First-principles data

compound	space group	case	theory	result
Ge2SSe	#26	v_{Se} defect	DD-RSH-CAM	(0/2+) charge transition level above the VBM 0.52 eV; (0/2+) charge transition level below the CBM 0.99 eV
Eu2IrRhSn4	#38	193Ir Mössbauer parameters	r2SCAN meta-GGA	nuclear quadrupole splitting of Ir -1.80 mm/s; main component V_zz of the EFG tensor at Ir -11.1 ×10²¹ V/m²; electric field gradient asymmetry η at the iridium nucleus 0.58